{"compound": "SnSSe", "space_group": "P3m1", "system": "-1.2% biaxial strain in the (0001) plane", "method": "CHGNet 0.3.0+D3(BJ) (machine-learned potential)", "volume [Å³/atom]": 23.2}
{"compound": "BiPbLi2Ca4", "space_group": "R-3m, No. 166", "method": "DFT-LDA", "remark": "doubtful", "density of states within about 0.2 eV of the Fermi level [states/eV per atom]": 0.535}